First-principles data

formula & symmetry & system & functional & result \\
\hline
BaRuIrGe$_2$ & I$\bar{4}$m2, tetragonal & (100) face, 4.3 Å film & PBEsol+DMFT & long-time d-shell moment in the paramagnet (maximum over sites) 0.314 μB; max. instantaneous d moment 1.485 μB; quasiparticle mass enhancement factor m*/m$_b$ 1.208 \\
TaCuZn2 & - & (110) film, about 8 Å thick, with Co for the outermost Cu & PBEsol+DMFT & long-time d-shell moment in the paramagnet (maximum over sites) 0.960 μB; max. instantaneous d moment 1.515 μB; quasiparticle mass enhancement factor m*/m$_b$ 2.400 \\
Ti8O15 & P-1 & - & PBEsol+DMFT & long-time d-shell moment in the paramagnet (maximum over sites) 0.202 μB; max. instantaneous d moment 1.212 μB \\
TiVO4 & P21/m & (001) surface, 17.9 Å film & PBEsol+DMFT & long-time d-shell moment in the paramagnet (maximum over sites) 0.960 μB; max. instantaneous d moment 1.580 μB \\
Heusler FeCo2Ge & Fm-3m & Ga substituting for Ge, 1 in 8 & PBEsol+DMFT & long-time d-shell moment in the paramagnet (maximum over sites) 2.578 μB; max. instantaneous d moment 2.766 μB \\
La$_2$ZnCrO$_6$ & R$\bar{3}$, rhombohedral & - & PBEsol+DMFT & long-time d-shell moment in the paramagnet (maximum over sites) 1.954 μB; max. instantaneous d moment 2.296 μB \\
LaRhSi & P2$_1$3, cubic & (001) face, 12.7 Å film & PBEsol+DMFT & long-time d-shell moment in the paramagnet (maximum over sites) 0.077 μB; max. instantaneous d moment 1.160 μB; quasiparticle mass enhancement factor m*/m$_b$ 1.031 \\
V$_3$Te$_2$ & I4/mmm, tetragonal & S-on-Te substitution, 1 in 10 & PBEsol+DMFT & long-time d-shell moment in the paramagnet (maximum over sites) 0.273 μB; max. instantaneous d moment 1.939 μB \\
HfTa$_2$Mn$_3$ & P4/mmm, tetragonal & (110) face, 6.5 Å film & PBEsol+DMFT & long-time d-shell moment in the paramagnet (maximum over sites) 1.425 μB; max. instantaneous d moment 2.389 μB; quasiparticle mass enhancement factor m*/m$_b$ 2.181 \\
IrNi$_6$Cu & P4/mmm, tetragonal & Zn-on-Ir substitution, 1 in 4 & PBEsol+DMFT & long-time d-shell moment in the paramagnet (maximum over sites) 0.315 μB; max. instantaneous d moment 1.042 μB \\
FeCo$_2$Ni$_2$ & R$\bar{3}$m, rhombohedral & (0001) face, 10.1 Å film & PBEsol+DMFT & long-time d-shell moment in the paramagnet (maximum over sites) 1.898 μB; max. instantaneous d moment 2.435 μB \\
HfZrRuCo & F$\bar{4}$3m, cubic & (110) face, 6.7 Å film & PBEsol+DMFT & long-time d-shell moment in the paramagnet (maximum over sites) 0.443 μB; max. instantaneous d moment 1.518 μB; quasiparticle mass enhancement factor m*/m$_b$ 1.273 \\